compound  space group  functional  result
BiAlO3  P212121  r²SCAN  magnetic moment per atom 0.0 μB per atom
LiFe(SO4)F  P-1  r2SCANh  ΔE<sub>f</sub> -2.0 eV per atom